Q: What does DFT (PBEsol) give for InGaSe3 (R32) (using the InGaS3 cell parameters) (remark: doubtful: the gap is so narrow that the bands may be crossed or inverted)?
A: The computed minimum direct band gap is 0.353 eV.

Q: What does DFT-LDA give for FePtNi (P3m1) (-2% biaxial strain in the (0001) plane)?
A: The magnetization M is 1.18 μ_B/atom.

Task: estimate the PET-MAD-S 1.6 (machine-learned potential) result for Ag3Zn2 (R-3m) (remark: without LO-TO splitting).
Answer: highest phonon wavenumber at q = 0 (without LO–TO splitting) 188 1/cm

Task: estimate the r2SCAN meta-GGA result for La4ZrSi2O12 (R-3) (-2.4% biaxial strain parallel to (0001)).
Answer: lattice constant a 5.289 angstrom, c-axis lattice parameter 27.00 angstrom, density 6.814 g cm⁻³, average distance from each atom to its closest neighbor 1.943 angstrom, smallest first-neighbour distance of silicon 1.739 angstrom and first-shell Si bond distance (max.) 1.843 angstrom